First-principles data

Q: What does MACE-MPA-0 (machine-learned potential) give for Au9Cd3Sn2Pb (R3)?
A: The bulk modulus K is 69 GPa.

Q: What does PBEsol give for Al2AsP (P-4m2)?
A: The isotropic shear modulus μ (Hill approximation) is 42.28 GPa, the aggregate Young's modulus Y (VRH) is 107.7 GPa, the ΔH_mix relative to AlAs (F-43m) and AlP (F-43m) is 6.752 meV atom⁻¹, the VRH Poisson's ratio is 0.274, the aggregate compressional wave velocity V_P is 6.663 km s⁻¹ and the transverse acoustic velocity v_T in polycrystalline form is 3.719 km s⁻¹.

Q: What does LDA give for the (110) surface of K2NaCl3 (I4/mmm) (6.2 Å film) (remark: doubtful: it includes the strain energy of another functional's geometry)?
A: The γ_surf is 0.2 J/m².

Task: estimate the PBEsol result for LiZnPTe4 (#82).
Answer: volume per atom 30 A^3/atom

Task: estimate the PBEsol result for SnGeSi4 (#2).
Answer: directionally averaged hole effective mass (harmonic mean) 0.161 m_e, highest Γ-point phonon frequency of the simulation cell 494.8 1/cm and ΔH_mix relative to GeSi2 (C2/m) and SnSi2 (C2/m) 3.255 meV atom⁻¹

Q: What does r2SCAN give for the NiNbO4(001) surface (#13) (9.9-Å-thick slab)?
A: The magnetic moment is 0.2 Bohr magnetons per atom.

Task: estimate the PBE result for the wurtzite InSb(11-20) surface (#186) (7.0-Å-thick slab).
Answer: E_vac − E_VBM 4.9 eV
As measured, InSb (F-43m) has an ionisation energy of 4.77 eV (photothreshold).

Task: estimate the PBE result for MoO3 (#166) (remark: doubtful).
Answer: density of states within about 0.4 eV of the Fermi energy 0.188 states/eV per atom

Task: estimate the PBE result for Ga2Al2N3P (#156).
Answer: density of states within about 0.2 eV of the Fermi energy 0.057 states/eV per atom, isotropic shear modulus μ (Hill approximation) 78.69 GPa, aggregate Young's modulus Y (VRH) 198.7 GPa, elastic stiffness constant C11 252.4 GPa, elastic stiffness constant C12 86.30 GPa and elastic stiffness constant C13 74.92 GPa

Q: What does PBEsol give for the (110) surface of InGaP2 (Pmn21) (7.1 Å film)?
A: The average nearest-neighbor distance ⟨d_NN⟩ is 2.413 Å, the z_max − z_min of the slab's atomic positions is 7.051 Å and the shortest interatomic distance is 2.272 Å.

Q: What does LDA give for the (110) surface of orthorhombic tridymite (SiO2) (C2221) (13.1 Å film) (remark: doubtful: it includes the strain energy of another functional's geometry)?
A: The γ_surf is 1.8 J/m².
In experiments on SiO2 (amorphous), the mean surface energy is 0.27 J/m² (surface enthalpy).

Q: What does MACE-MPA-0 (machine-learned potential) give for a neutral Ge vacancy (site 5 of 5) in Sn2Si3Ge5 (Cm) (30-atom cell, from the pure elements)?
A: The defect formation energy is 1.0 eV.

Q: What does PW91 give for a neutral V_N center (site 2 of 2) in beta-Si3N4 (28-atom supercell) (remark: doubtful)?
A: The theoretical width of the largest electronic gap close to E_F is 1.231 eV.
In experiments on undoped Si3N4 (amorphous), the band gap is 5.0 eV (stoichiometric).

Task: estimate the PBE result for the (11-20) surface of Ga2PAs (R3m) (7.8 Å film).
Answer: electron affinity χ 3.9 eV

Q: What does PBE give for a neutral O_i center in ZnSnPAs (#160) (28-atom supercell)?
A: The greatest distance moved by any host atom is 0.545 Å.

Task: estimate the r2SCAN result for zinc-blende CdO (remark: doubtful: so small a gap may close between the k-points).
Answer: theoretical E_g 0.0 eV
In experiments on CdO (Fm-3m), the optical gap is 2.2 eV.